DFT results

We ran DFT (LDA) on a sheet of 2H-MoTe2 (space group P63/mmc) (3 layers) and found that its hole eff. mass (directional harmonic avg.) is 1.354 m_0.
When Rb2CdI2Cl2 (space group I4/mmm) is calculated with MS2 (remark: doubtful), the hole eff. mass (directional harmonic avg.) is 3.038 m_0.
When SnPtS4 (space group P2/m) is calculated with DFT (LDA), the hole eff. mass (directional harmonic avg.) is 0.428 m_0.
We ran DFT (PBE) on ordered Sc0.6In0.2Al0.2N (space group I4mm) and found that its hole eff. mass (directional harmonic avg.) is 0.349 m_0.
We ran optB88-vdW on ordered W0.5Mo0.5Te2 (space group C2/m) and found that its hole eff. mass (directional harmonic avg.) is 1.349 m_0.
When Zn2SnGeO6 (space group R3) is calculated with DFT (PBE), the hole eff. mass (directional harmonic avg.) is 2.352 m_0 and the energy of mixing ΔE_mix (reference states: ZnSnO3 and ZnGeO3, both in space group R-3) is 10.65 meV per atom.
We ran DFT (PBE) on ordered Sr0.5Ca0.5BrCl (space group R3m) and found that its hole eff. mass (directional harmonic avg.) is 0.979 m_0.
We ran DFT (PBE) on ordered Ga0.6Al0.4P0.2As0.8 (space group R3m) and found that its hole eff. mass (directional harmonic avg.) is 0.138 m_0, its G_Hill is 41.78 GPa, its modulus of elasticity (Hill average) is 103.5 GPa, its elastic stiffness coefficient c11 is 129.0 GPa and its elastic stiffness coefficient c12 is 38.35 GPa.